First-principles data

platinum palladium silicide (PtPdSi) [F-43m], $\mathrm{Ag_{Pd}}$ center, sublattice concentration 1/8 | r²SCAN (remark: doubtful) | substitution energy 1.61 eV
SiO$_{2}$ [P6$_{3}$22], $\mathrm{Sn_{Si}}$ center, sublattice concentration 1/12 | PBEsol+D3 (remark: doubtful: it includes the strain energy of another functional's geometry) | substitution energy 4.46 eV
ordered Sn$_{0.5}$Ge$_{0.25}$Si$_{0.25}$ [P3m1], $\mathrm{As_{Si}}$ center (next to 4 Sn), sublattice concentration 1/8 | LAK (remark: doubtful: it includes the strain energy of another functional's geometry) | substitution energy 0.02 eV
ordered InSe$_{0.5}$S$_{0.5}$ [R3m], $\mathrm{As_{S}}$ center, sublattice concentration 1/7 | revPBE+D3(BJ) (remark: doubtful: it includes the strain energy of another functional's geometry) | substitution energy 1.82 eV
ordered Si$_{0.5}$Ge$_{0.375}$Sn$_{0.125}$ [R3m], $\mathrm{Bi_{Sn}}$ center, sublattice concentration 1/4 | PET-OMAD-S (machine-learned potential) | substitution energy 0.88 eV
La-Hg compound LaHg [P4/mmm], $\mathrm{Al_{Hg}}$ center, biaxial ε$_{∥}$ = +3% on (001), doping level 1/16 | LDA (remark: doubtful: it includes the strain energy of another functional's geometry) | substitution energy 0.61 eV
melilite-type Ba$_{2}$ZnGe$_{2}$O$_{7}$, $\mathrm{Sb_{Ge}}$ center, sublattice concentration 1/4 | LDA (remark: doubtful: it includes the strain energy of another functional's geometry) | substitution energy 2.45 eV
2H-SiC [P63mc], As substituting for C, under +1.5% of biaxial strain in the (0001) plane, 1 in 18 | MACE-MPA-0 (machine-learned potential) | substitution energy 2.92 eV
Ti$_{2}$NbCAs$_{2}$ [P3m1], $\mathrm{Mn_{Ti}}$ center (6-fold site), sublattice concentration 1/8 | PBEsol | substitution energy 1.38 eV
rock-salt ZnO [Fm-3m], Mg substituting for Zn, 1 in 16 | PBE | substitution energy -2.91 eV
Sb2S3 [R-3m], I substituting for S (3-fold site), 1 in 21 | PBE+D3(BJ) | substitution energy 0.38 eV
ordered Si$_{1.5}$Ge$_{0.5}$C [P2$_{1}$], $\mathrm{As_{Ge}}$ center, sublattice concentration 1/4 | r²SCAN | substitution energy 0.25 eV
Ru-Pt compound RuPt [R-3m], $\mathrm{Pd_{Ru}}$ center, biaxial ε$_{∥}$ = +1% in (0001) ({111} in cubic indices), 1/16 substitution | PET-OMat-S (machine-learned potential) | substitution energy -0.12 eV
Bi$_{3}$Sb$_{3}$Se$_{4}$Te$_{5}$ [P1], $\mathrm{S_{Se}}$ center (site 3 of 4), sublattice concentration 1/8 | PBE+D3(BJ) | substitution energy -0.02 eV
yttrium scandium nitride (YSc$_{2}$N$_{3}$) [C2/m], $\mathrm{Si_{N}}$ center (site 1 of 2), sublattice concentration 1/15 | MACE-MPA-0 (machine-learned potential) | substitution energy 5.31 eV
magnesium niobium oxide (MgNb$_{2}$O$_{6}$) [P-42$_{1}$m], $\mathrm{W_{Nb}}$ center (site 1 of 2), sublattice concentration 1/8 | PBEsol | substitution energy 2.69 eV
titanium niobium vanadium oxide (Ti$_{2}$NbVO$_{8}$) [P1], $\mathrm{Co_{Ti}}$ center (site 2 of 2), sublattice concentration 1/6 | revPBE (remark: doubtful: it includes the strain energy of another functional's geometry) | substitution energy 5.82 eV
titanium cobalt nickel silicide (TiCoNiSi$_{6}$) [P3m1], $\mathrm{Cu_{Si}}$ center (next to 3 Co, 6 Si and 1 Ti), sublattice concentration 1/24 | r²SCAN | substitution energy 0.95 eV
ordered Sn$_{0.2}$Si$_{0.8}$C [P3m1], $\mathrm{Bi_{Sn}}$ center, sublattice concentration 1/4 | RPBE (remark: doubtful: it includes the strain energy of another functional's geometry) | substitution energy 2.84 eV
LiSrSb [Pnma], Te substituting for Sb, 1 in 8 | r²SCAN | substitution energy 0.00 eV
Sn2Si3Ge5 [Cm], Sb substituting for Sn (site 1 of 2), 1 in 6 | rev-vdW-DF2 (remark: doubtful: it includes the strain energy of another functional's geometry) | substitution energy 0.29 eV
hcp Au [P6$_{3}$/mmc], $\mathrm{Pt_{Au}}$ center, sublattice concentration 1/36 | PBE | substitution energy 0.12 eV
Sb$_{2}$As$_{2}$Se$_{3}$Te$_{3}$ [Cm], $\mathrm{P_{Se}}$ center (site 1 of 3), sublattice concentration 1/9 | PBE+D3(BJ) | substitution energy 1.04 eV
magnesium gallium aluminum oxide (Mg$_{3}$GaAlO$_{6}$) [R3m], $\mathrm{Cl_{O}}$ center (site 4 of 6), sublattice concentration 1/24 | SevenNet-l3i5 (machine-learned potential) | substitution energy 6.36 eV
Bi$_{2}$O$_{2}$S [I4/mmm], $\mathrm{P_{O}}$ center, sublattice concentration 1/10 | PBEsol | substitution energy 5.44 eV
ordered Ge$_{1.5}$Si$_{1.5}$N$_{4}$ [R-3m], $\mathrm{In_{Si}}$ center, sublattice concentration 1/6 | PBEsol | substitution energy 6.09 eV
ordered Sn$_{0.25}$Si$_{0.75}$C [P3m1], $\mathrm{B_{C}}$ center (site 1 of 4), 1 in every 16, with -1.5% equibiaxial strain parallel to (0001) in the ordered crystal's frame | r²SCAN | substitution energy 1.93 eV
cobalt iridium silicide (CoIr$_{2}$Si$_{6}$) [P-3m1], $\mathrm{As_{Si}}$ center (next to 4 Ir and 6 Si), sublattice concentration 1/24 | MACE-MPA-0 (machine-learned potential) | substitution energy 0.85 eV
cobalt nickel silicide (CoNi$_{3}$Si$_{2}$) [Pmc2$_{1}$], $\mathrm{Ge_{Si}}$ center (next to 4 Co and 6 Ni), sublattice concentration 1/8 | LDA (remark: doubtful: it includes the strain energy of another functional's geometry) | substitution energy 0.94 eV
barium lead hafnium oxide (Ba$_{2}$PbHfO$_{6}$) [P4/mmm], $\mathrm{F_{O}}$ center (next to 1 Hf and 1 Pb), sublattice concentration 1/24 | WC (remark: doubtful: it includes the strain energy of another functional's geometry) | substitution energy -1.30 eV
Ge2As2Te5 [P-3m1], Bi substituting for Ge, 1 in 8 | RPBE (remark: doubtful: it includes the strain energy of another functional's geometry) | substitution energy 0.38 eV
ordered Sc$_{0.75}$In$_{0.25}$N [P4/mmm], $\mathrm{Cd_{In}}$ center, sublattice concentration 1/4 | PBEsol | substitution energy 1.57 eV